Calculated properties

[LAK on r2SCAN+rVV10 geometries] As-doped γ-InSe (space group R3m), 3.12% As on the Se sublattice, 5.3×10²⁰ cm⁻³, bulk vdW solid, neutral dopant array, 3-fold In-coordinated site in the lower half of the layer (z), undoped-host lattice parameters from r2SCAN+rVV10, site point group 3m, SOC off (remark: not checked against measurements; another form is close in energy, and other methods may prefer it): VBM shift upon doping, with host-core alignment = 0.147 eV, spectral weight P_Km(k) of the valence band edge state = 89 %, As character at the top of the valence band = 8.6 %, E_C(doped) − E_C(undoped) with the host cores aligned = 0.057 eV, retained spectral weight at the conduction band minimum (CBM) = 99 %, As character of the CBM = 1.1 %
[r2SCAN on r2SCAN+rVV10 geometries] 2H-MoTe2 (P63/mmc) with Os on 4.17% of the Mo sites (5.4×10²⁰ cm⁻³), bulk layered crystal, periodic array of neutral dopants, at the undoped r2SCAN+rVV10 lattice, site symmetry mm2, no spin-orbit coupling (remark: not checked against measurements): VBM shift upon doping, with host-core alignment = -0.052 eV, spectral weight P_Km(k) of the valence band edge state = 90 %, Os character at the top of the valence band = 3.4 %, E_C(doped) − E_C(undoped) with the host cores aligned = -0.001 eV, retained spectral weight at the conduction band minimum (CBM) = 73 %, Os character of the CBM = 4.2 %
[TASK on r2SCAN geometries] P-substituted ZnTe (F-43m, 1.56% P occupancy on the Te site, 2.8×10²⁰ cm⁻³), regular array of uncharged dopant atoms, r2SCAN+rVV10-optimized cell of the undoped host, spin-orbit effects omitted (remark: not checked against measurements): VBM shift upon doping, with host-core alignment = 0.030 eV, spectral weight P_Km(k) of the valence band edge state = 98 %, P character at the top of the valence band = 2.0 %, E_C(doped) − E_C(undoped) with the host cores aligned = 0.008 eV, retained spectral weight at the conduction band minimum (CBM) = 99 %, P character of the CBM = 0.9 %
[HSE06 on r2SCAN geometries] AlP (F-43m) with Te on 6.25% of the P sites (1.5×10²¹ cm⁻³), periodic array of neutral dopants, at the undoped r2SCAN lattice, no spin-orbit coupling (remark: not checked against measurements): VBM shift upon doping, with host-core alignment = -0.069 eV, spectral weight P_Km(k) of the valence band edge state = 99 %, Te character at the top of the valence band = 8.4 %, E_C(doped) − E_C(undoped) with the host cores aligned = -0.152 eV, retained spectral weight at the conduction band minimum (CBM) = 99 %, Te character of the CBM = 4.1 %
[HSE06 on r2SCAN geometries] Si-substituted AlAs (F-43m, 3.12% Si occupancy on the Al site, 6.8×10²⁰ cm⁻³), periodically repeated neutral dopants, lattice constants fixed at the undoped r2SCAN values, no SOC (remark: not checked against measurements): VBM shift upon doping, with host-core alignment = -0.027 eV, spectral weight P_Km(k) of the valence band edge state = 99 %, Si character at the top of the valence band = 0.4 %, E_C(doped) − E_C(undoped) with the host cores aligned = -0.060 eV, retained spectral weight at the conduction band minimum (CBM) = 98 %, Si character of the CBM = 3.9 %
[r2SCAN meta-GGA] ZnTe:Al (F-43m, [Al] = 1.1×10²¹ cm⁻³, 6.25% of the Zn sublattice), regular array of uncharged dopant atoms, r2SCAN+rVV10-optimized cell of the undoped host, spin-orbit effects omitted (remark: not checked against measurements): VBM shift upon doping, with host-core alignment = -0.100 eV, spectral weight P_Km(k) of the valence band edge state = 97 %, Al character at the top of the valence band = 0.2 %, E_C(doped) − E_C(undoped) with the host cores aligned = -0.110 eV, retained spectral weight at the conduction band minimum (CBM) = 97 %, Al character of the CBM = 5.1 %
[LAK on r2SCAN geometries] Mg-substituted AlSb (F-43m, 1.56% Mg occupancy on the Al site, 2.7×10²⁰ cm⁻³), regular array of uncharged dopant atoms, r2SCAN+rVV10-optimized cell of the undoped host, spin-orbit effects omitted (remark: not checked against measurements): VBM shift upon doping, with host-core alignment = 0.048 eV, spectral weight P_Km(k) of the valence band edge state = 94 %, Mg character at the top of the valence band = 0.4 %, E_C(doped) − E_C(undoped) with the host cores aligned = 0.023 eV, retained spectral weight at the conduction band minimum (CBM) = 99 %, Mg character of the CBM = 0.1 %
[HSE06 on r2SCAN geometries] Cd-substituted GaP (F-43m, 3.12% Cd occupancy on the Ga site, 7.7×10²⁰ cm⁻³), periodically repeated neutral dopants, lattice constants fixed at the undoped r2SCAN values, no SOC (remark: not checked against measurements): VBM shift upon doping, with host-core alignment = 0.146 eV, spectral weight P_Km(k) of the valence band edge state = 92 %, Cd character at the top of the valence band = 3.2 %, E_C(doped) − E_C(undoped) with the host cores aligned = 0.061 eV, retained spectral weight at the conduction band minimum (CBM) = 98 %, Cd character of the CBM = 0.9 %
[LAK on r2SCAN geometries] Li-substituted ZnTe (F-43m, 3.12% Li occupancy on the Zn site, 5.6×10²⁰ cm⁻³), regular array of uncharged dopant atoms, r2SCAN+rVV10-optimized cell of the undoped host, spin-orbit effects omitted (remark: not checked against measurements): VBM shift upon doping, with host-core alignment = 0.046 eV, spectral weight P_Km(k) of the valence band edge state = 99 %, Li character at the top of the valence band = 0.3 %, E_C(doped) − E_C(undoped) with the host cores aligned = 0.061 eV, retained spectral weight at the conduction band minimum (CBM) = 92 %, Li character of the CBM = 0.0 %
[TASK on r2SCAN geometries] SiGe:Cd (F-43m, [Cd] = 1.5×10²¹ cm⁻³, 6.25% of the Ge sublattice), long-range-ordered alloy, regularly spaced neutral dopants, constrained to the pristine r2SCAN cell, no SO coupling (remark: not checked against measurements): VBM shift upon doping, with host-core alignment = 0.556 eV, spectral weight P_Km(k) of the valence band edge state = 74 %, Cd character at the top of the valence band = 12 %, E_C(doped) − E_C(undoped) with the host cores aligned = 0.179 eV, retained spectral weight at the conduction band minimum (CBM) = 95 %, Cd character of the CBM = 2.6 %
[LAK on r2SCAN geometries] InGaZnO4:Lu (R3m, 11.1% substitution on the Ga site, [Lu] = 1.4×10²¹ cm⁻³), gallium and zinc occupying different crystal layers, neutral dopant superlattice, r2SCAN cell parameters of the undoped host, SOC excluded (remark: not checked against measurements): VBM shift upon doping, with host-core alignment = 0.011 eV, spectral weight P_Km(k) of the valence band edge state = 98 %, Lu character at the top of the valence band = 0.3 %, E_C(doped) − E_C(undoped) with the host cores aligned = 0.111 eV, retained spectral weight at the conduction band minimum (CBM) = 97 %, Lu character of the CBM = 1.6 %
[HSE06 on r2SCAN geometries] GaP:C (F-43m, [C] = 1.5×10²¹ cm⁻³, 6.25% of the Ga sublattice), periodically repeated neutral dopants, lattice constants fixed at the undoped r2SCAN values, no SOC (remark: not checked against measurements): VBM shift upon doping, with host-core alignment = -0.048 eV, spectral weight P_Km(k) of the valence band edge state = 92 %, C character at the top of the valence band = 1.0 %, spin splitting at the top of the valence band (E_minority − E_majority) = 0.016 eV
[HSE06 on r2SCAN geometries] InGaZnO4:V (R3m, 11.1% substitution on the In site, [V] = 1.4×10²¹ cm⁻³), ordered uncharged dopants of point symmetry m, crystal with separate gallium and zinc layers, r2SCAN-optimized lattice of the undoped material, spin-orbit effects ignored (remark: not checked against measurements; another form is close in energy, and other methods may prefer it; the relaxation didn't fully converge): VBM shift upon doping, with host-core alignment = 0.005 eV, spectral weight P_Km(k) of the valence band edge state = 98 %, V character at the top of the valence band = 0.2 %, spin splitting at the top of the valence band (E_minority − E_majority) = 0.003 eV, E_C(doped) − E_C(undoped) with the host cores aligned = 0.106 eV, retained spectral weight at the conduction band minimum (CBM) = 99 %
[TASK on r2SCAN geometries] cubic SrTiO3 (Pm-3m) with Ge on 3.7% of the Ti sites (6.2×10²⁰ cm⁻³), periodic array of neutral dopants, at the undoped r2SCAN lattice, no spin-orbit coupling (remark: not checked against measurements): VBM shift upon doping, with host-core alignment = 0.008 eV, spectral weight P_Km(k) of the valence band edge state = 100 %, Ge character at the top of the valence band = 0.0 %, E_C(doped) − E_C(undoped) with the host cores aligned = 0.018 eV, retained spectral weight at the conduction band minimum (CBM) = 86 %, Ge character of the CBM = 0.0 %
[TASK on r2SCAN geometries] InAlP2 (P-4m2) with Se on 1.56% of the P sites (3.4×10²⁰ cm⁻³), ordered alloy, periodic array of neutral dopants, at the undoped r2SCAN lattice, no spin-orbit coupling (remark: not checked against measurements): VBM shift upon doping, with host-core alignment = -0.024 eV, spectral weight P_Km(k) of the valence band edge state = 98 %, Se character at the top of the valence band = 0.5 %, E_C(doped) − E_C(undoped) with the host cores aligned = -0.048 eV, retained spectral weight at the conduction band minimum (CBM) = 88 %, Se character of the CBM = 2.3 %
[r2SCAN meta-GGA] rutile GeO2:F (P42/mnm) with F_O on 1.04% of O sites, 7.5×10²⁰ cm⁻³, periodically repeated neutral dopants, lattice constants fixed at the undoped r2SCAN values, no SOC (remark: not checked against measurements): VBM shift upon doping, with host-core alignment = -0.027 eV, spectral weight P_Km(k) of the valence band edge state = 98 %, F character at the top of the valence band = 0.1 %, E_C(doped) − E_C(undoped) with the host cores aligned = -0.067 eV, retained spectral weight at the conduction band minimum (CBM) = 99 %, F character of the CBM = 0.3 %
[LAK on r2SCAN geometries] tantalum-doped TiO2 in the anatase (I41/amd) structure (Ta on 3.12% of Ti sites, 9.1×10²⁰ Ta atoms per cm³), periodically repeated neutral dopants, lattice constants fixed at the undoped r2SCAN values, no SOC (remark: not checked against measurements): VBM shift upon doping, with host-core alignment = -0.052 eV, spectral weight P_Km(k) of the valence band edge state = 99 %, Ta character at the top of the valence band = 0.1 %, E_C(doped) − E_C(undoped) with the host cores aligned = 0.016 eV, retained spectral weight at the conduction band minimum (CBM) = 99 %, Ta character of the CBM = 1.3 %
[LAK on r2SCAN geometries] Se-substituted BP (F-43m, 1.56% Se occupancy on the P site, 6.7×10²⁰ cm⁻³), periodically repeated neutral dopants, lattice constants fixed at the undoped r2SCAN values, no SOC (remark: not checked against measurements): VBM shift upon doping, with host-core alignment = -0.035 eV, spectral weight P_Km(k) of the valence band edge state = 99 %, Se character at the top of the valence band = 0.6 %, E_C(doped) − E_C(undoped) with the host cores aligned = -0.058 eV, retained spectral weight at the conduction band minimum (CBM) = 98 %, Se character of the CBM = 2.4 %
[r2SCAN meta-GGA] heavily Be-doped InAlP2 (P-4m2) with 6.25% substitution on the Al sublattice (6.8×10²⁰ cm⁻³), long-range-ordered alloy, regularly spaced neutral dopants, constrained to the pristine r2SCAN cell, no SO coupling (remark: not checked against measurements): VBM shift upon doping, with host-core alignment = 0.076 eV, spectral weight P_Km(k) of the valence band edge state = 99 %, Be character at the top of the valence band = 0.4 %, E_C(doped) − E_C(undoped) with the host cores aligned = 0.066 eV, retained spectral weight at the conduction band minimum (CBM) = 100 %, Be character of the CBM = 0.5 %
[r2SCAN meta-GGA] Ge-substituted GaSb (F-43m, 3.12% Ge occupancy on the Ga site, 5.5×10²⁰ cm⁻³), regular array of uncharged dopant atoms, r2SCAN+rVV10-optimized cell of the undoped host, spin-orbit effects omitted (remark: not checked against measurements): VBM shift upon doping, with host-core alignment = -0.035 eV, spectral weight P_Km(k) of the valence band edge state = 100 %, Ge character at the top of the valence band = 0.6 %, E_C(doped) − E_C(undoped) with the host cores aligned = -0.097 eV, retained spectral weight at the conduction band minimum (CBM) = 97 %, Ge character of the CBM = 5.3 %
[HSE06 on r2SCAN geometries] MgZnO2(Pmc21):In_Zn 12.5%, 2.6×10²¹ cm⁻³, long-range-ordered alloy, regularly spaced neutral dopants, constrained to the pristine r2SCAN cell, no SO coupling (remark: not checked against measurements): VBM shift upon doping, with host-core alignment = -0.116 eV, spectral weight P_Km(k) of the valence band edge state = 95 %, In character at the top of the valence band = 0.3 %, E_C(doped) − E_C(undoped) with the host cores aligned = -0.662 eV, retained spectral weight at the conduction band minimum (CBM) = 95 %, In character of the CBM = 17 %
[TASK on r2SCAN geometries] heavily Te-doped Si3Ge (P-4m2) with 1.56% substitution on the Ge sublattice (1.9×10²⁰ cm⁻³), long-range-ordered alloy, regularly spaced neutral dopants, constrained to the pristine r2SCAN cell, no SO coupling (remark: not checked against measurements; its carriers are neither clearly free nor bound): VBM shift upon doping, with host-core alignment = -0.019 eV, spectral weight P_Km(k) of the valence band edge state = 98 %, Te character at the top of the valence band = 0.4 %
[HSE06 on r2SCAN geometries] Fd-3m diamond doped to a level of 2.8×10²¹/cm³ by replacing 1.56% of its C with Bi, periodically repeated neutral dopants, lattice constants fixed at the undoped r2SCAN values, no SOC (remark: not checked against measurements): VBM shift upon doping, with host-core alignment = 0.301 eV, spectral weight P_Km(k) of the valence band edge state = 75 %, Bi character at the top of the valence band = 10 %, E_C(doped) − E_C(undoped) with the host cores aligned = -0.293 eV, retained spectral weight at the conduction band minimum (CBM) = 84 %, Bi character of the CBM = 14 %
[LAK on r2SCAN geometries] wurtzite CdS (P63mc) with I on 2.78% of the S sites (5.5×10²⁰ cm⁻³), periodic array of neutral dopants, at the undoped r2SCAN+rVV10 lattice, no spin-orbit coupling (remark: not checked against measurements): VBM shift upon doping, with host-core alignment = -0.019 eV, spectral weight P_Km(k) of the valence band edge state = 96 %, I character at the top of the valence band = 0.8 %, E_C(doped) − E_C(undoped) with the host cores aligned = -0.008 eV, retained spectral weight at the conduction band minimum (CBM) = 99 %, I character of the CBM = 0.8 %